DFT results

crystal & space group & case & theory & result \\
\hline
Ir3Pt5P3 & No. 109 & - & DFT-PBEsol & ΔHf -0.36 eV per atom \\
(113) CdZnTe2 surface & No. 115 & - & r2SCAN+rVV10 & surface energy 0.54 J/m^2 \\
(110) InGaI3 surface & No. 14 & - & r2SCAN+rVV10 & valence band maximum below the vacuum level 5.81 eV \\
(2-1-13) Ag8HfNb7O24 surface & No. 146 & - & DFT (r2SCAN) & surface energy 0.94 J/m^2 \\
Na2W6N9 & No. 189 & - & DFT (r2SCAN) & ΔHf -0.57 eV per atom \\
(01-12) Mg4ScHf3N8 surface & No. 166 & slab: large & DFT (r2SCAN) & meta-GGA (r2SCAN) adsorption energy for *F -0.11 eV \\
BaLa8 & No. 139 & - & r2SCAN+rVV10 & elongation of the equilibrium crystal habit 1.05; equilibrium morphology flatness 1; area fraction of the dominant facet family in the Wulff shape 35 %; area-weighted mean surface energy from the Wulff construction 0.79 J/m^2; 5 nm particle formation energy 0.294 eV per atom; degree of sphericity of the equilibrium crystal habit 0.95 \\
ThPS & P4/nmm & - & r2SCAN+rVV10 & ΔHf -1.79 eV per atom \\
Mg2CoGa & No. 194 & - & r2SCAN+rVV10 & elastic shear modulus 42 GPa; modulus of elasticity 104 GPa \\
YCuMg3S5 & No. 12 & - & DFT (r2SCAN) & bulk elastic modulus 79 GPa \\
Hf9Si8N16 & No. 193 & - & DFT (r2SCAN) & mass per unit volume 8.30 g/cm³; energy above the convex hull of competing phases 120 meV/atom; E_coh per atom 6.60 eV per atom; electronic density of states at the Fermi level N(EF) 0.08 per eV per atom \\
LaBiMnO6 & No. 163 & He interstitial & DFT (r2SCAN) & E_bind (single He interstitial) -0.61 eV; volume occupied by a single inserted He atom -18.4 Å³; net cell magnetic moment change ΔM for one added He atom 0.00 μ_B \\
CsSc2Sb2 & No. 139 & - & r2SCAN+rVV10 & bulk elastic modulus 21 GPa \\
Nb3C2HS & No. 164 & compare: mixture & BEEF-vdW against the same mixture relaxed again & formation energy from competing phases (BEEF-vdW) 77 meV/atom \\
AgBS2 & I-42d & - & hybrid DFT (HSE06) & theoretical Eg (direct) 3.14 eV; theoretical Eg (with SOC) 2.99 eV \\
MgTi(BO3)2 & No. 148 & - & hybrid DFT (HSE06) & theoretical Eg (direct) 4.69 eV \\